DFT (PBEsol) gives an Al atom occupying a Hg lattice site in mercury(II) tungstate (HgWO4) in C2/c (1/4 substitution) an energy of substitution of -4.0 eV. DFT (PBEsol) gives a Cu atom occupying a Rh lattice site (next to 6 Lu and 3 Sn) in Lu1 Rh1 Sn1 in P31m (1/9 substitution) an energy of substitution of 0.8 eV.